DFT results

[GGA-PBEsol] Fe2CoPd [I4/mmm]: density of states within about 0.2 eV of the Fermi energy = 0.923 states/eV per atom, mean Fermi velocity ⟨v_F⟩ = 3.275 10⁵ m/s, electron spin polarization in an energy window around E_F = -62.37 %, maximum local spin moment = 2.675 Bohr magnetons, MAE (positive for easy axis) = 0.077 meV per atom, volumetric magnetocrystalline anisotropy K_mc (positive for easy axis, negative for easy plane) = 1.021 MJ/m³
[HSE] CuMn5Ge2 [Amm2], -1% uniaxial strain along [010]: density of states within about 0.2 eV of the Fermi energy = 0.386 states/eV per atom, electron spin polarization in an energy window around E_F = -45.91 %, maximum local spin moment = 4.084 Bohr magnetons
[LDA] Al2Zr2Sc4SiC [I4/mmm], -3.6% uniaxial strain along [100]: density of states within about 0.2 eV of the Fermi energy = 0.487 states/eV per atom
[optB88-vdW] Cu5Ag [R32]: density of states within about 0.2 eV of the Fermi energy = 0.318 states/eV per atom
[r²SCAN] PtTaSe4 [P2/m]: density of states within about 0.2 eV of the Fermi energy = 0.511 states/eV per atom
[revTPSS] MoZr4N4 [I4/m], -0.75% biaxial strain in the (001) plane: density of states within about 0.2 eV of the Fermi energy = 0.217 states/eV per atom
[r2SCAN+rVV10] Sn3S [Pmm2] (remark: doubtful): density of states within about 0.2 eV of the Fermi energy = 0.343 states/eV per atom, mean Fermi velocity ⟨v_F⟩ = 7.994 10⁵ m/s
[HSE] TiNb3Ga4 [Pmm2], +3% biaxial strain in the (001) plane, other dimensions held: density of states within about 0.2 eV of the Fermi energy = 0.348 states/eV per atom
[r²SCAN] Al2Nb5W [P-4m2]: density of states within about 0.2 eV of the Fermi energy = 1.180 states/eV per atom
[SCAN] Cu6NiNb2Ti [P4mm]: density of states within about 0.2 eV of the Fermi energy = 0.723 states/eV per atom
[LDA] Ru8W [I4/mmm]: density of states within about 0.2 eV of the Fermi energy = 1.066 states/eV per atom
[r²SCAN] GaVO2 [R-3m]: density of states within about 0.2 eV of the Fermi energy = 0.651 states/eV per atom, mean Fermi velocity ⟨v_F⟩ = 3.043 10⁵ m/s
[BEEF-vdW] Mg3Y3PtAuAl [P-6] (remark: doubtful): density of states within about 0.2 eV of the Fermi energy = 0.772 states/eV per atom
[GGA-PBEsol] AlFeHf2 [P4/mmm]: density of states within about 0.2 eV of the Fermi energy = 0.614 states/eV per atom, electron spin polarization in an energy window around E_F = 51.37 %, G_VRH = 42.06 GPa, aggregate Young's modulus Y (VRH) = 114.3 GPa, elastic constant C11 = 212.1 GPa, elastic constant C12 = 87.93 GPa
[GGA-PBEsol] Ag2CuIn2 [I4mm]: density of states within about 0.2 eV of the Fermi energy = 0.279 states/eV per atom
[r²SCAN] NiPt2Ta [I4/mmm]: density of states within about 0.2 eV of the Fermi energy = 0.404 states/eV per atom, mean Fermi velocity ⟨v_F⟩ = 5.029 10⁵ m/s
[HSE] Mg3LaHf2 [P4/mmm] (remark: doubtful: it relaxed to a cell whose proportions differ from the given one's by over 8%): density of states within about 0.2 eV of the Fermi energy = 0.648 states/eV per atom, elastic constant C11 = 88.11 GPa, elastic constant C12 = 27.48 GPa, elastic constant C13 = 55.53 GPa, elastic constant C33 = 53.43 GPa, elastic constant C44 = 50.43 GPa
[PBEsol+SOC] Co4MnTi [F-43m]: density of states within about 0.2 eV of the Fermi energy = 1.129 states/eV per atom, maximum local spin moment = 3.320 Bohr magnetons, largest single-atom μ_orb (magnitude) = 0.067 Bohr magnetons
[LDA] GaLa2Te [R-3m]: density of states within about 0.2 eV of the Fermi energy = 0.741 states/eV per atom, mean Fermi velocity ⟨v_F⟩ = 3.092 10⁵ m/s
[GGA-PBEsol] ZnNi8 [I4/mmm], +1% uniaxial strain along [110]: density of states within about 0.2 eV of the Fermi energy = 1.558 states/eV per atom, electron spin polarization in an energy window around E_F = -69.30 %, maximum local spin moment = 0.511 Bohr magnetons, E_strain = 0.556 meV per atom, axial stress under uniaxial loading (tensile positive) = 1.595 GPa
[GGA-PBEsol] Mg7Cd [P-6m2] (remark: doubtful): density of states within about 0.2 eV of the Fermi energy = 0.324 states/eV per atom
[GGA-PBEsol] ZnLuGe [P63/mmc]: density of states within about 0.2 eV of the Fermi energy = 0.470 states/eV per atom
[r²SCAN] SnCu4Pt3 [C2/m], on the lattice of Pt3Pd4Sn: density of states within about 0.2 eV of the Fermi energy = 0.332 states/eV per atom
[r²SCAN] RhTi5 [C2/m], +3.38% shear strain between [001] and [010]: density of states within about 0.2 eV of the Fermi energy = 1.327 states/eV per atom, E_strain = 3.813 meV per atom, τ = 2.260 GPa